Calculated properties

Formula	Symmetry	Case	Method	Remark	Result
C6H6N2O2Te	P-1, No. 2	-2% biaxial strain in the (001) plane	DD-r2SCANH	-	calculated minimum direct band gap 4.142 eV
ZnPdLa2P2O2	P-4m2, No. 115	-	LAK	-	N(E) within ~0.2 eV of EF 0.436 states/eV per atom
CoCu3Al4	Cmmm	-	vdW-DF2	doubtful: it includes the strain energy of another functional's geometry	formation energy -0.24 eV atom⁻¹
ordered Ga0.25Sc0.75N	Imm2, No. 44	-	revTPSS	-	reciprocal of the direction-averaged inverse hole effective mass 0.357 mₑ
AlWBa2O6	Fm-3m, No. 225	-	rSCAN	-	formation energy -2.95 eV atom⁻¹
Al2SbAsS6Se2	P1	-	DFT-PBEsol	doubtful	reciprocal of the direction-averaged inverse hole effective mass 1.002 mₑ
MoPtCo	P21/m	-	DFT (LDA)	-	magnetic moment 0.11 μB per atom
NiCr3Ta2	R-3m, No. 166	-	PET-OMat-S (machine-learned potential)	without LO-TO splitting	top zone-centre optical mode 341 cm^-1
W2VS4Te2	P3m1	-	optB88-vdW	-	calculated bandgap energy 0.00 eV
C15 PuNi2	Fd-3m	-	HSEsol	-	calculated bandgap energy 0.00 eV
AlAgY	Pnma, No. 62	-	BLYP	doubtful: it includes the strain energy of another functional's geometry	relative energy vs. the Imm2 polymorph 24.81 meV per atom
SbGaO3	Cm, No. 8	-	DFT-PBEsol	-	volume 12.9 A^3/atom
NbMo4Co	F-43m	-	DFT-r2SCAN	not the ground state; doubtful	lowest optical phonon frequency at Γ (imaginary shown as negative) -127.0 cm^-1
ZnPd3Sr2Ge4	P-4m2, No. 115	-	SevenNet-l3i5 (machine-learned potential)	without LO-TO splitting	top zone-centre optical mode 179 cm^-1
carbon bisulfide	P4_2/mnm, No. 136	at 4.5 GPa	r2SCAN+D3(BJ)	-	volume 19.9 A^3/atom
marcasite-type iridium dinitride	-	-	DFT-r2SCAN	-	N(E) within ~0.2 eV of EF 0.359 states/eV per atom
ordered In0.75Ga0.25N	P3m1, No. 156	-	DFT-PBEsol	-	volume 14.5 A^3/atom
bismuth(III) fluoride	P6_3/mmc, No. 194	at 7.5 GPa	DFT-HSE06	-	calculated bandgap energy 6.99 eV
PdNi4Co3	P2/m, No. 10	-	PET-OMat-S (machine-learned potential)	-	Hill shear modulus 88.26 GPa; VRH Young's modulus 228.1 GPa; Poisson's ratio from the Hill-averaged bulk and shear moduli 0.292; polycrystalline longitudinal sound velocity 5.653 km s⁻¹; polycrystalline shear wave velocity 3.063 km s⁻¹; ΘD (elastic) 451.8 K
Cu3La3Sb4	I-43d, No. 220	+0.75% biaxial strain in the (110) plane	DFT-r2SCAN	-	calculated minimum direct band gap 0.387 eV
AuSi4P2	C2/m, No. 12	-	r2SCAN+SOC	-	N(E) within ~0.2 eV of EF 0.256 states/eV per atom
Cu2BeGeS4	I-4, No. 82	-	PET-OMAD-S+D3(BJ) (machine-learned potential)	-	elastic stiffness c44 55.09 GPa; Poisson's ratio from the Hill-averaged bulk and shear moduli 0.312; polycrystalline longitudinal sound velocity 5.895 km s⁻¹; polycrystalline shear wave velocity 3.082 km s⁻¹; ΘD (elastic) 405.1 K
Cu3VSe4	Imm2	-	DFT-PBEsol	-	formation energy -0.32 eV atom⁻¹
cesium hexafluorostannate(IV)	Fm-3m, No. 225	-	DFT-HSE06	-	electron effective mass 0.64 mₑ